crystal	symmetry	system	method	remark	result
tetragonal MgZr2In	P4/mmm	Pb_Mg, substituted fraction x = 1/8	DFT (PBEsol)	-	mean density of states in a window of roughly ±0.4 eV centred on EF 0.806 states/eV per atom
CoIn5	I4/mcm	Cu substituting for Co, 1 in 4	r2SCAN meta-GGA	-	mean density of states in a window of roughly ±0.4 eV centred on EF 0.439 states/eV per atom
LaZnGa3	I4mm	-	HSE06 hybrid DFT	-	mean density of states in a window of roughly ±0.4 eV centred on EF 0.211 states/eV per atom
rhombohedral Ca2Ni6GeC	R-3m	Ag_Ni, substituted fraction x = 1/24	DFT-LDA	-	mean density of states in a window of roughly ±0.4 eV centred on EF 0.533 states/eV per atom
cubic ordered Hf0.5Zr0.5Zn2	F-43m	Vac_Zn^{0}, supercell size: 24 atoms	r2SCAN meta-GGA	-	mean density of states in a window of roughly ±0.4 eV centred on EF 0.926 states/eV per atom
orthorhombic ScCoSn4	Fmmm	Rh_Co, substituted fraction x = 1/4	r2SCAN meta-GGA	-	mean density of states in a window of roughly ±0.4 eV centred on EF 0.472 states/eV per atom
monoclinic Ta2WMo8	C2/m	-	DFT (PBEsol)	-	mean density of states in a window of roughly ±0.4 eV centred on EF 0.514 states/eV per atom
monoclinic LiSr2Fe2N3	C2/c	Vac_Sr^{0}, supercell size: 32 atoms	r2SCAN meta-GGA	-	mean density of states in a window of roughly ±0.4 eV centred on EF 0.155 states/eV per atom; electron spin polarization in an energy window around EF -0.77 %; M_tot per cell 0.281 Bohr magnetons; maximum local spin moment 2.462 Bohr magnetons
tetragonal Ni9SiSb2	P4/mmm	Vac_Si^{0}, supercell size: 48 atoms	r2SCAN meta-GGA	-	mean density of states in a window of roughly ±0.4 eV centred on EF 0.717 states/eV per atom
Au2Cu	I4/mmm	Ga substituting for Au, 1 in 18	HSEsol	-	mean density of states in a window of roughly ±0.4 eV centred on EF 0.244 states/eV per atom
monoclinic PtNi7Ge5Si3	Pm	Fe_Ni (site 2 of 7), substituted fraction x = 1/14	DFT (PBEsol)	-	mean density of states in a window of roughly ±0.4 eV centred on EF 0.319 states/eV per atom
tetragonal Ca2CuN2	I4/mmm	Ca_i^{0}, supercell size: 25 atoms	HISS	doubtful: the average over energy may be far from the value at the Fermi level itself, and can even change the other way	mean density of states in a window of roughly ±0.4 eV centred on EF 0.349 states/eV per atom
MgYZn4	P6/mmm	-	r2SCAN meta-GGA	-	mean density of states in a window of roughly ±0.4 eV centred on EF 0.445 states/eV per atom
hexagonal HfTaNb4N6	P-6m2	O_N (next to 3 Nb and 3 Ta), substituted fraction x = 1/24	MS-B86bl	-	mean density of states in a window of roughly ±0.4 eV centred on EF 0.197 states/eV per atom
trigonal HfNb7Al2C6	P3m1	B_C (site 6 of 6), with 16.7% boron	r2SCAN+rVV10	-	mean density of states in a window of roughly ±0.4 eV centred on EF 0.233 states/eV per atom
monoclinic Pd5PtCu4	P2/m	-	HSE06 hybrid DFT	doubtful: the k-mesh, or the interpolation on it, may be too coarse	mean density of states in a window of roughly ±0.4 eV centred on EF 0.614 states/eV per atom